DFT results

Task: estimate the DFT-LDA result for neutral beryllium on the silver site in BeAgGaS3 (space group P-1) (36-atom cell).
Answer: mean outward NN displacement Δr around the defect -0.165 Å and largest host-atom relaxation distance 1.313 Å

Task: estimate the DFT (PBE) result for a (10-10) slab of trigonal Ga5AlN6 (space group P31m, trigonal) (film thickness 14.4 Å).
Answer: ionisation energy 5.9 eV

Task: estimate the HSE06@PBE result for orthorhombic GeSiO4 (space group C222_1, orthorhombic).
Answer: theoretical E_gap 6.3 eV

Task: estimate the DFT (PBEsol) result for monoclinic ZnCdMgO3 (space group Cm, monoclinic).
Answer: a-axis length 17.52 Å, lattice parameter b 3.340 Å, unit cell dimension c 5.432 Å, mass density 5.226 g/cc, mean distance to the closest neighbouring atom 2.002 Å and conventional unit-cell parameter β 90.59 °